At the GFN1-xTB (tight binding) level, SnSi2Ge3 (space group Imm2) ((001) plane strained biaxially by +1.2%) shows an energy difference ΔE with respect to the unstrained lattice of 2.202 meV per atom and a ⟨σ∥⟩ (tension positive) of 1.183 GPa. At the r2SCAN+D3(BJ) level, BiSbSe2Te (space group R3m) (+1.5% biaxial strain in the (0001) plane) shows an energy difference ΔE with respect to the unstrained lattice of 3.296 meV per atom and a ⟨σ∥⟩ (tension positive) of 1.189 GPa. According to GGA-PBE, In3AsSb2 (space group I4/mmm) (-3% biaxial strain in the (001) plane) has an energy difference ΔE with respect to the unstrained lattice of 20.87 meV per atom and a ⟨σ∥⟩ (tension positive) of -4.103 GPa. According to PET-OMAD-S+D3(BJ) (machine-learned potential), 33R-silicon carbide (space group R3m) (-0.8% [0001] uniaxial strain) has an energy difference ΔE with respect to the unstrained lattice of 1.060 meV per atom and a uniaxial stress (tension positive) of -4.246 GPa. According to r2SCAN meta-GGA, LiBiI4 (space group Imma) ((001) plane strained biaxially by -1%) has an energy difference ΔE with respect to the unstrained lattice of 0.632 meV per atom and a ⟨σ∥⟩ (tension positive) of -0.236 GPa. At the GGA-PBE level, a sheet of C (-3% uniaxial strain along a shortest lattice vector) shows an energy difference ΔE with respect to the unstrained lattice of 28.48 meV per atom and a uniaxial stress (tension positive) of -11.12 N/m. At the vdW-DF-cx level, CdZnSnO4 (space group Pmma) ((001) plane strained biaxially by +1.6%) shows an energy difference ΔE with respect to the unstrained lattice of 3.893 meV per atom and a ⟨σ∥⟩ (tension positive) of 2.834 GPa. At the GGA-PBEsol level, Cs2CuNbSe4 (space group Fddd) (+3% [001] uniaxial strain) shows an energy difference ΔE with respect to the unstrained lattice of 1.471 meV per atom and a uniaxial stress (tension positive) of 0.508 GPa. At the PBE+D3(BJ) level, HfZrCl8 (space group P2) ([100], [010] shear strain component = +1.5%) shows an energy difference ΔE with respect to the unstrained lattice of 0.196 meV per atom and a tangential stress of 0.160 GPa. According to GGA-PBEsol, ScCu2InO4 (space group C2/m) ((001) biaxial strain, ε∥ = -2.25%, ε⊥ = 0) (remark: doubtful) has an energy difference ΔE with respect to the unstrained lattice of 16.51 meV per atom. At the GGA-PBEsol level, Mg2H2GeO5 (space group Imm2) ([010], [001] shear strain component = +3%) shows an energy difference ΔE with respect to the unstrained lattice of 0.391 meV per atom and a tangential stress of 0.334 GPa. At the GFN1-xTB (tight binding) level, CoNiSi4 (space group P4/mmm) (-2.25% [100] uniaxial strain) shows an energy difference ΔE with respect to the unstrained lattice of 2.695 meV per atom and a uniaxial stress (tension positive) of -2.475 GPa. At the GFN1-xTB (tight binding) level, zinc-blende gallium phosphide (space group F-43m) (+2% [110] uniaxial strain, lateral dimensions fixed) shows an energy difference ΔE with respect to the unstrained lattice of 3.483 meV per atom and a uniaxial stress (tension positive) of 2.417 GPa. At the PET-OMat-S (machine-learned potential) level, CdZn3S3Se (space group R3m) (-1.5% [0001] uniaxial strain) shows an energy difference ΔE with respect to the unstrained lattice of 1.510 meV per atom and a uniaxial stress (tension positive) of -1.415 GPa. According to MACE-MPA-0 (machine-learned potential), GaScAl2O6 (space group R3) ((11-20) plane strained biaxially by +1.6%) has an energy difference ΔE with respect to the unstrained lattice of 5.136 meV per atom and a ⟨σ∥⟩ (tension positive) of 5.106 GPa. At the GFN1-xTB (tight binding) level, SnSi5 (space group P3m1) ((0001) plane strained biaxially by -2.4%) shows an energy difference ΔE with respect to the unstrained lattice of 13.53 meV per atom and a ⟨σ∥⟩ (tension positive) of -3.781 GPa.